Computed values

- rutile TiO2 (No. 136), Co-on-Ti substitution (Co_Ti), charge +1, spin 1, about C1 symmetry, nucleus: Ti with 6 O at 1.82 to 2.17 Å, 2.17 Å from the atom with the most spin: DD-PBE0 on HSE06 geometries (remark: not checked against measurements; this charge is never the stable one; the sign means little, as η is near 1) quadrupole coupling eQVzz/h of ⁴⁷Ti 25.4 MHz
- tetragonal TiSrO3 (No. 140), Ru-on-Ti substitution (Ru_Ti), charge +2, spin 1, about C1 symmetry, nucleus: Ti with 6 O at 1.88 to 2.01 Å, 3.93 Å from the atom with the most spin: DD-PBE0 on HSE06 geometries (remark: not checked against measurements; some of the distortion may be the host's own) quadrupole coupling eQVzz/h of ⁴⁷Ti 9.26 MHz
- wurtzite AlN (P63mc), Li on Al's site next to Ti on Al's site, charge +1, spin 1, about C1 symmetry, nucleus: Ti with 4 N at 1.84 to 1.94 Å, part of the defect, 5.0 Å from the atom with the most spin: DD-PBE0 on HSE06 geometries (remark: not checked against measurements; the ground state is unsure; the sign means little, as η is near 1) quadrupole coupling eQVzz/h of ⁴⁷Ti 20.2 MHz